When the reaction [C2H3O2]* + Ru(acac)2(CO)2 → [C2H3O2]Ru(acac)2(CO)* + CO (Ru(acac)2(CO)2 = bis(acetylacetonato)dicarbonylruthenium) at a full inhibitor layer of acetic acid (bound by AcOH → C2H3O2* + ½ H2; 7.6 per nm²), less one molecule per cell, on clean (0001) surface of ruthenium (1.57 nm² cell, gas at 10 Pa) is calculated with transition-state theory on optB88-vdW//r2SCAN+rVV10 (remark: not checked against measurements; an unconfirmed saddle; the separated products may be too high; the top may be a constrained point on the way into the layer; with estimated vibrations), the log10 of the site-normalized net reaction rate in s⁻¹ at 150 °C, with competing channels neglected is -24.0, the log10 of the site-normalized net reaction rate in s⁻¹ at 250 °C, with competing channels neglected is -20.1 and the log10 of the site-normalized net reaction rate in s⁻¹ at 350 °C, with competing channels neglected is -17.4. We ran transition-state theory on r2SCAN+rVV10 on diethylzinc adsorbed on a full inhibitor layer of (dimethylamino)trimethylsilane (bound by SiMe3(NMe2) + H* → SiC3H9* + C2H7N; 2.5 per nm²) on OH-terminated amorphous HfO$_2$ (6.7 OH nm⁻²) (1.19 nm² cell, gas at 10 Pa) (remark: not checked against measurements; one patch of a glass that a learned potential made; with estimated vibrations) and found that its log10 θ$_{eq}$ of the intact molecule at 250 °C, neglecting reactions is -7.5. When the reaction [C8H17O3P]H* + Ru(EtCp)2 → [C8H17O3P]Ru(EtCp)* + EtCpH (Ru(EtCp)2 = bis(ethylcyclopentadienyl)ruthenium) at a full inhibitor layer of octylphosphonic acid (bound by OctPO3H2 + NH2* → PC8H18O3* + NH3; 4.3 per nm²), less one molecule per cell, on amorphous Si3N4 with 4.3 NH2 and 4.3 NH per nm² (1.16 nm² cell) is calculated with HSE06-D3(BJ)//r2SCAN+rVV10 (remark: not checked against measurements; from a constrained structure, not a true saddle; its edge-sharing tetrahedra may be unusually reactive; one patch of a glass that a learned potential made; the reference layer relaxed to a lower form; the slab has a lower form), the transition-state energy referenced to the reactants at infinite separation is 1.44 eV and the energy barrier with respect to the adsorbed state is 2.06 eV. When the reaction O-H* + Ru(acac)3 → O-Ru(acac)2* + Hacac (Ru(acac)3 = tris(acetylacetonato)ruthenium) at a full inhibitor layer of bis(dimethylamino)dimethylsilane (bound by SiMe2(NMe2)2 + H* → SiC4H12N* + C2H7N; 2.1 per nm²), less one molecule per cell, on amorphous SiO2 with 4.1 OH per nm² (1.45 nm² cell, gas at 10 Pa) is calculated with transition-state theory on rev-vdW-DF2//r2SCAN+rVV10 (remark: not checked against measurements; one patch of a glass that a learned potential made; the reference layer relaxed to a lower form; the slab has a lower form; with estimated vibrations), the base-10 logarithm of the product desorption rate constant in s⁻¹ at 250 °C is 10.3. When Mo(CO)6 adsorbed on Si(110):H with one Si–H bond per top-layer atom (1.25 nm² cell, gas at 10 Pa) is calculated with transition-state theory on r2SCAN+rVV10 (remark: not checked against measurements), the log10 θ$_{eq}$ of the intact molecule at 250 °C, neglecting reactions is -10.1. When the reaction C4H9S* + H2 → BuSH + H* at a full inhibitor layer of butanethiol (bound by BuSH + OH* → C4H9S* + H2O; 3.8 per nm²) on OH-terminated disordered RuO$_2$ layer on Ru(0001) at 3.8 OH/nm², modelling native ruthenium oxide (1.57 nm² cell, gas at 10 Pa) is calculated with transition-state theory on optB88-vdW//r2SCAN+rVV10 (remark: r2SCAN+rVV10 missed its lab check on layers' densities and losses; a structure isn't fully relaxed; its electronic state is in doubt; one patch of a glass that a learned potential made), the activation energy of the reaction from the adsorbed state, from the local Arrhenius slope at 250 °C is 1.05 eV, the log10 k$_{fwd}$ (k$_{fwd}$ in s⁻¹, adsorbed reactant) at 250 °C is 3.2 and the decadic logarithm of the reaction probability per incident molecule at 250 °C is -15.2. When the reaction C2H3O2* + H2 → AcOH + H* at a full inhibitor layer of acetic acid (bound by AcOH → C2H3O2* + ½ H2; 6.8 per nm²) on bare Co(0001) (1.47 nm² cell, gas at 10 Pa) is calculated with transition-state theory on r2SCAN+rVV10 (remark: this method missed its lab check on layers' densities and losses; other bonds change too), the activation energy from the local Arrhenius slope for gaseous product desorption at 250 °C is 0.68 eV, the log10 of the pre-exponential of the product desorption step in s⁻¹ at 250 °C is 17.8 and the base-10 logarithm of the product desorption rate constant in s⁻¹ at 250 °C is 11.3. We ran RPBE//r2SCAN+rVV10 on bis(acetylacetonato)dioxomolybdenum adsorbed on bare TiN(100) (1.78 nm² cell) (remark: not checked against measurements; crowded by its periodic images; the adsorbed molecule has a nearly broken bond) and found that its adsorption energy for molecular (undissociated) adsorption, negative if favorable is -1.91 eV. When the reaction MoO2Cl2 → MoO2Cl* + Cl* at a full inhibitor layer of bis(dimethylamino)dimethylsilane (bound by SiMe2(NMe2)2 → SiC4H12N* + C2H6N*; 1.3 per nm²), less one molecule per cell, on bare cubic TaN(100), distorted (1.54 nm² cell) is calculated with r2SCAN+rVV10 (remark: not checked against measurements; its electronic state is in doubt; other bonds change too; the ideal slab's distortion is peculiar to this cell), the ΔE$_{rxn}$ (separated reactants → adsorbed products) is -7.46 eV. We ran r2SCAN+rVV10 on the reaction HfCl4 → HfCl3* + Cl* at a full inhibitor layer of FC6H4NH2 (bound by FC6H4NH2 → C6H5NF* + ½ H2; 5.4 per nm²), less one molecule per cell, on clean (111) surface of copper (1.48 nm² cell) (remark: not checked against measurements; the inhibitors move aside, over an unknown barrier; the top may be a constrained point on the way into the layer) and found that its transition-state energy referenced to the reactants at infinite separation is 0.35 eV, its energy barrier with respect to the adsorbed state is 0.83 eV and its TS energy on the inhibited surface relative to that on the uninhibited surface, each at its best site is 1.46 eV. When the reaction MoO2Cl2 → MoOCl2* + O* at a full inhibitor layer of butanethiol (bound by BuSH → C4H9S* + ½ H2; 6.1 per nm²), less one molecule per cell, on clean (110) surface of tungsten (1.48 nm² cell) is calculated with r2SCAN+rVV10 (remark: not checked against measurements; the reference layer relaxed to a lower form; the top may be a constrained point on the way into the layer), the transition-state energy referenced to the reactants at infinite separation is -0.95 eV and the TS energy on the inhibited surface relative to that on the uninhibited surface, each at its best site is 4.08 eV. When the reaction MoOCl4 → MoOCl3* + Cl* (opening one of the surface's Si-Ge bonds) on Si$_{0.5}$Ge$_{0.5}$(100)-(2×1) with the dangling bond of each dimer atom saturated by one H (1.22 nm² cell) is calculated with r2SCAN+rVV10 (remark: not checked against measurements; one random arrangement of the alloy; other bonds change too), the ΔE$_{rxn}$ (separated reactants → adsorbed products) is -0.77 eV.